DFT results

tetragonal Li4OBr2 in I4/mmm; r2SCAN+D4; shear modulus of elasticity 25 GPa; Young's modulus of elasticity 61 GPa
Li2SrSiO4 in P3121; r2SCAN meta-GGA; shear modulus of elasticity 62 GPa; Young's modulus of elasticity 152 GPa
tetragonal LuNi2Ge2 in I4/mmm; r2SCAN meta-GGA; shear modulus of elasticity 51 GPa; Young's modulus of elasticity 135 GPa
tetragonal Na2CeMnO4 in I-4m2; r2SCAN+U; shear modulus of elasticity 56 GPa; Young's modulus of elasticity 140 GPa
hexagonal La3Pd3Au2 in P-62m; r2SCAN meta-GGA; shear modulus of elasticity 29 GPa; Young's modulus of elasticity 78 GPa
rhombohedral Rb4BaI6 in R-3c; r2SCAN+rVV10; shear modulus of elasticity 6 GPa; Young's modulus of elasticity 15 GPa
AgTe2 in C2/m; r2SCAN+rVV10; shear modulus of elasticity 16 GPa; Young's modulus of elasticity 44 GPa
Pd8Si2P in C2/m; r2SCAN meta-GGA; shear modulus of elasticity 41 GPa; Young's modulus of elasticity 115 GPa
tetragonal Mg2PdCd2 in I4/mmm; r2SCAN meta-GGA; shear modulus of elasticity 23 GPa; Young's modulus of elasticity 62 GPa
monoclinic ZnGeAsP in Cc; r2SCAN meta-GGA; shear modulus of elasticity 49 GPa; Young's modulus of elasticity 122 GPa
monoclinic Hf4Zr3N8 in C2/m; r2SCAN meta-GGA; shear modulus of elasticity 172 GPa; Young's modulus of elasticity 418 GPa
α-BFO; r2SCAN meta-GGA; shear modulus of elasticity 37 GPa; Young's modulus of elasticity 99 GPa
trigonal Mg2Ga2SeS4 in P3m1; r2SCAN+rVV10; shear modulus of elasticity 26 GPa; Young's modulus of elasticity 65 GPa
orthorhombic Y4BiSe2 in Cmcm; r2SCAN meta-GGA; shear modulus of elasticity 28 GPa; Young's modulus of elasticity 74 GPa
tetragonal AgCuCdSnSe4 in I-4; r2SCAN+rVV10; shear modulus of elasticity 16 GPa; Young's modulus of elasticity 44 GPa
rhombohedral Sc4GeTe4 in R-3m; r2SCAN meta-GGA; shear modulus of elasticity 12 GPa; Young's modulus of elasticity 31 GPa